| crystal | symmetry | theory | result |
|---|---|---|---|
| Mg2GeTe4 | Pnma, #62 | r2SCAN + SOC | VB spin splitting 0.00 meV; spin-splitting parameter α of the valence band 0.00 eV Å; conduction-band spin splitting 0.00 meV; spin-splitting strength α in the conduction band 0.00 eV Å |
| Rb2YScTe4 | P2/m, #10 | r2SCAN + SOC | VB spin splitting 0.00 meV; spin-splitting parameter α of the valence band 0.00 eV Å; conduction-band spin splitting 0.00 meV; spin-splitting strength α in the conduction band 0.00 eV Å |
| C10H9BrN4OS | P-1, #2 | r2SCAN + SOC | VB spin splitting 0.00 meV; spin-splitting parameter α of the valence band 0.00 eV Å; conduction-band spin splitting 0.00 meV; spin-splitting strength α in the conduction band 0.00 eV Å |
| KLi2AgI4 | I-42m, #121 | r2SCAN + SOC | VB spin splitting 34 meV; conduction-band spin splitting 0.00 meV |
| Sr2Zn3F10 | C2/m, #12 | r2SCAN + SOC | VB spin splitting 0.00 meV; spin-splitting parameter α of the valence band 0.00 eV Å; conduction-band spin splitting 0.00 meV; spin-splitting strength α in the conduction band 0.00 eV Å |
| Na2SnAs2Se6 | P-3, #147 | r2SCAN + SOC | VB spin splitting 0.00 meV; spin-splitting parameter α of the valence band 0.00 eV Å; conduction-band spin splitting 0.00 meV; spin-splitting strength α in the conduction band 0.00 eV Å |
| CdCl2·H2O | Cmcm, #63 | r2SCAN + SOC | VB spin splitting 0.00 meV; spin-splitting parameter α of the valence band 0.00 eV Å; conduction-band spin splitting 0.00 meV; spin-splitting strength α in the conduction band 0.00 eV Å |
| K5AuO2I2 | Pbam, #55 | r2SCAN + SOC | VB spin splitting 0.00 meV; spin-splitting parameter α of the valence band 0.00 eV Å; conduction-band spin splitting 0.00 meV; spin-splitting strength α in the conduction band 0.00 eV Å |
| YSeI | Pmmn, #59 | r2SCAN + SOC | VB spin splitting 0.00 meV; spin-splitting parameter α of the valence band 0.00 eV Å; conduction-band spin splitting 0.00 meV; spin-splitting strength α in the conduction band 0.00 eV Å |
| CsBiSiO4 | P21/m | r2SCAN + SOC | VB spin splitting 0.00 meV; spin-splitting parameter α of the valence band 0.00 eV Å; conduction-band spin splitting 0.00 meV; spin-splitting strength α in the conduction band 0.00 eV Å |
| InMoO4F | C2/m, #12 | r2SCAN + SOC | VB spin splitting 0.00 meV; spin-splitting parameter α of the valence band 0.00 eV Å; conduction-band spin splitting 0.00 meV; spin-splitting strength α in the conduction band 0.00 eV Å |
| Ca3Al2As4 | C2/c, #15 | r2SCAN + SOC | VB spin splitting 0.00 meV; spin-splitting parameter α of the valence band 0.00 eV Å; conduction-band spin splitting 0.00 meV; spin-splitting strength α in the conduction band 0.00 eV Å |
| CdGa2I6 | R3, #146 | r2SCAN + SOC | VB spin splitting 6 meV; spin-splitting parameter α of the valence band 0.13 eV Å; conduction-band spin splitting 16 meV; spin-splitting strength α in the conduction band 0.30 eV Å |
| ordered Cs0.5K0.5GaBr4 | R-3, #148 | r2SCAN + SOC | VB spin splitting 0.00 meV; spin-splitting parameter α of the valence band 0.00 eV Å; conduction-band spin splitting 0.00 meV; spin-splitting strength α in the conduction band 0.00 eV Å |
| Lu2MoO6 | I-42m, #121 | r2SCAN + SOC | VB spin splitting 13 meV; conduction-band spin splitting 5 meV |
| BaZnSe2 | Pmc21 | r2SCAN + SOC | VB spin splitting 0.00 meV; spin-splitting parameter α of the valence band 0.06 eV Å; conduction-band spin splitting 0.00 meV |
| Ba2Ge2Te5 | Pna2_1, #33 | r2SCAN + SOC | VB spin splitting 4 meV; conduction-band spin splitting 0.00 meV; spin-splitting strength α in the conduction band 0.19 eV Å |
| NaRaSc(BO3)2 | R-3 | r2SCAN + SOC | VB spin splitting 0.00 meV; spin-splitting parameter α of the valence band 0.00 eV Å; conduction-band spin splitting 0.00 meV; spin-splitting strength α in the conduction band 0.00 eV Å |
| ICl | P2_1/c, #14 | r2SCAN + SOC | VB spin splitting 0.00 meV; spin-splitting parameter α of the valence band 0.00 eV Å; conduction-band spin splitting 0.00 meV; spin-splitting strength α in the conduction band 0.00 eV Å |
| CuClF10 | P21/c | r2SCAN + SOC | VB spin splitting 0.00 meV; spin-splitting parameter α of the valence band 0.00 eV Å; conduction-band spin splitting 0.00 meV; spin-splitting strength α in the conduction band 0.00 eV Å |
| Ga4SnTe7 | Pmn2_1, #31 | r2SCAN + SOC | VB spin splitting 20 meV; spin-splitting parameter α of the valence band 0.33 eV Å; conduction-band spin splitting 12 meV; spin-splitting strength α in the conduction band 0.28 eV Å |
| Fr2SrNb2O7 | C2/m, #12 | r2SCAN + SOC | VB spin splitting 0.00 meV; spin-splitting parameter α of the valence band 0.00 eV Å; conduction-band spin splitting 0.00 meV; spin-splitting strength α in the conduction band 0.00 eV Å |
| Pb3CrO6 | Cmc2_1, #36 | r2SCAN + SOC | VB spin splitting 3 meV; conduction-band spin splitting 63 meV |
| CsAlP2Se6S | C2, #5 | r2SCAN + SOC | VB spin splitting 16 meV; conduction-band spin splitting 11 meV; spin-splitting strength α in the conduction band 0.18 eV Å |
| K3CeBi3S8 | R-3m, #166 | r2SCAN + SOC | VB spin splitting 0.00 meV; spin-splitting parameter α of the valence band 0.00 eV Å; conduction-band spin splitting 0.00 meV; spin-splitting strength α in the conduction band 0.00 eV Å |
| CaSO4 | I4_1/amd, #141 | r2SCAN + SOC | VB spin splitting 0.00 meV; spin-splitting parameter α of the valence band 0.00 eV Å; conduction-band spin splitting 0.00 meV; spin-splitting strength α in the conduction band 0.00 eV Å |
| Sr2AcPaP4 | P2/m | r2SCAN + SOC | VB spin splitting 0.00 meV; spin-splitting parameter α of the valence band 0.00 eV Å; conduction-band spin splitting 0.00 meV; spin-splitting strength α in the conduction band 0.00 eV Å |
| NiH6I2 | C2/m, #12 | r2SCAN + SOC | VB spin splitting 0.00 meV; spin-splitting parameter α of the valence band 0.00 eV Å; conduction-band spin splitting 0.00 meV; spin-splitting strength α in the conduction band 0.00 eV Å |
| Bi3AuO6 | P2/m, #10 | r2SCAN + SOC | VB spin splitting 0.00 meV; spin-splitting parameter α of the valence band 0.00 eV Å; conduction-band spin splitting 0.00 meV; spin-splitting strength α in the conduction band 0.00 eV Å |
| Zr3Pt3Sb4 | I-43d, #220 | r2SCAN + SOC | VB spin splitting 80 meV; conduction-band spin splitting 3 meV |
| Sr3CdO4 | Cmmm | r2SCAN + SOC | VB spin splitting 0.00 meV; spin-splitting parameter α of the valence band 0.00 eV Å; conduction-band spin splitting 0.00 meV; spin-splitting strength α in the conduction band 0.00 eV Å |
| C10H10Br4Cl2N2O2U | P-1, #2 | r2SCAN + SOC | VB spin splitting 0.00 meV; spin-splitting parameter α of the valence band 0.00 eV Å; conduction-band spin splitting 0.00 meV; spin-splitting strength α in the conduction band 0.00 eV Å |